DFT results

Q: What does r2SCAN+rVV10 give for a (010) slab of RuBiSb (ruthenium bismuth antimonide) in #14 (thickness t = 10.2 Å) (remark: doubtful: it includes the strain energy of another functional's geometry)?
A: The E_surf is 1.26 J/m^2.

Q: What does HSE06 give for a (010) slab of CaMnF6 (calcium manganese fluoride) in #12 (thickness t = 5.7 Å)?
A: The E_surf is 0.49 J/m^2.

Task: estimate the r²SCAN result for a (100) slab of Cu2S4SiSr in #121 (thickness t = 15.3 Å).
Answer: E_surf 0.43 J/m^2

Task: estimate the r²SCAN result for a (11-20) slab of NiF3 (nickel fluoride) in #148 (thickness t = 7.2 Å) (remark: doubtful: the cells may be in different spin or electronic states, so their differences needn't come from the stated change).
Answer: E_surf 0.84 J/m^2

Q: What does r²SCAN give for the (10-11) surface of PdAu2 in R-3m (8.6 Å film)?
A: The E_surf is 1.35 J/m^2.

Task: estimate the MACE-MPA-0 (machine-learned potential) result for a (100) slab of GeS2SiY4 in #119 (thickness t = 5.6 Å).
Answer: E_surf 0.81 J/m^2

Q: What does PBEsol give for a (10-10) slab of ScHf2Rh4Zn intermetallic in #166 (thickness t = 6.4 Å)?
A: The E_surf is 2.13 J/m^2.

Task: estimate the vdW-DF3-opt1 result for a (101) slab of InGa2Te4 (indium gallium telluride) in #121 (thickness t = 16.3 Å) (remark: doubtful: it includes the strain energy of another functional's geometry).
Answer: E_surf 0.36 J/m^2

Q: What does HSE12 give for the (11-20) surface of BaIrGa2 in R-3m (4.3 Å film) (remark: doubtful: it includes the strain energy of another functional's geometry)?
A: The E_surf is 0.82 J/m^2.

Task: estimate the PBEsol result for a (10-11) slab of YScO3 (yttrium scandium oxide) in #148 (thickness t = 9.1 Å).
Answer: E_surf 1.72 J/m^2

Q: What does optB88-vdW give for a (11-20) slab of Ni2CuAl4 intermetallic in #166 (thickness t = 8.1 Å) (remark: doubtful: it includes the strain energy of another functional's geometry)?
A: The E_surf is 1.60 J/m^2.

Task: estimate the r²SCAN result for a (110) slab of CoPt3 intermetallic in #123 (thickness t = 7.7 Å).
Answer: E_surf 2.10 J/m^2

Q: What does PBEsol give for a (110) slab of ordered HgSe0.5Te0.5 in #122 (thickness t = 9.0 Å)?
A: The E_surf is 0.19 J/m^2.

Q: What does MACE-MPA-0 (machine-learned potential) give for a (010) slab of Al4AsPSb2 in #8 (thickness t = 4.1 Å)?
A: The E_surf is 0.51 J/m^2.

Q: What does LDA give for a (100) slab of In5N2P2Sb in #119 (thickness t = 3.9 Å) (remark: doubtful: it includes the strain energy of another functional's geometry)?
A: The E_surf is 0.56 J/m^2.

Task: estimate the PET-OMat-S+D3(BJ) (machine-learned potential) result for the (100) surface of BeCdSn2As4 in I-4 (14.5 Å film).
Answer: E_surf 0.85 J/m^2

Task: estimate the HSE06 result for a (110) slab of MnFeCoPd intermetallic in #99 (thickness t = 3.8 Å) (remark: doubtful: it includes the strain energy of another functional's geometry).
Answer: E_surf 1.34 J/m^2

Q: What does r²SCAN give for the (100) surface of In4GaTe5 in Immm (8.6 Å film)?
A: The E_surf is 0.32 J/m^2.

Q: What does r²SCAN give for a (001) slab of Ni8Ga2Sb (nickel gallium antimonide) in #12 (thickness t = 5.5 Å)?
A: The E_surf is 2.08 J/m^2.

Task: estimate the HSE06 result for the (100) surface of SrLaGe4 in I-4m2 (6.7 Å film) (remark: doubtful: it includes the strain energy of another functional's geometry).
Answer: E_surf 0.79 J/m^2

Q: What does PET-OMat-S (machine-learned potential) give for a (100) slab of ordered AlP0.5As0.5 in #29 (thickness t = 10.2 Å)?
A: The E_surf is 0.56 J/m^2.

Task: estimate the PBEsol result for a (11-20) slab of Hf2NiCu3Ga2 intermetallic in #156 (thickness t = 10.3 Å).
Answer: E_surf 2.04 J/m^2

Task: estimate the HSE06 result for a (100) slab of CaAuAl intermetallic in #129 (thickness t = 6.4 Å) (remark: doubtful: it includes the strain energy of another functional's geometry).
Answer: E_surf 1.00 J/m^2

Q: What does optB86b-vdW give for a (010) slab of RuPtO4 (ruthenium platinum oxide) in #14 (thickness t = 9.0 Å) (remark: doubtful: it includes the strain energy of another functional's geometry)?
A: The E_surf is 1.75 J/m^2.

Q: What does EAM (force field) give for a (110) slab of TiMo2 intermetallic in #139 (thickness t = 6.6 Å)?
A: The E_surf is 1.87 J/m^2.

Task: estimate the HSE06 result for a (110) slab of TiTe4 (titanium telluride) in #124 (thickness t = 13.7 Å) (remark: doubtful: it includes the strain energy of another functional's geometry).
Answer: E_surf 0.07 J/m^2

Task: estimate the PBEsol result for a (110) slab of HfRhCoGa intermetallic in #216 (thickness t = 8.6 Å).
Answer: E_surf 1.88 J/m^2

Q: What does PET-OMat-S (machine-learned potential) give for the (010) surface of ScWO4 in Cmmm (13.9 Å film)?
A: The E_surf is 0.65 J/m^2.

Q: What does PET-OMAD-S (machine-learned potential) give for a (11-20) slab of Nb3PdS6 (niobium palladium sulfide) in #148 (thickness t = 5.8 Å)?
A: The E_surf is 0.59 J/m^2.

Q: What does r²SCAN give for a (10-10) slab of BaRh2Sb (barium rhodium antimonide) in #166 (thickness t = 6.5 Å)?
A: The E_surf is 1.23 J/m^2.

Task: estimate the HISS result for a (100) slab of YTi2Ga2 intermetallic in #139 (thickness t = 6.0 Å) (remark: doubtful: it includes the strain energy of another functional's geometry).
Answer: E_surf 1.65 J/m^2

Task: estimate the HISS+SOC result for a (0001) slab of Au2Ga2Sb (gold gallium antimonide) in #194 (thickness t = 19.2 Å) (remark: doubtful: it includes the strain energy of another functional's geometry).
Answer: E_surf 0.70 J/m^2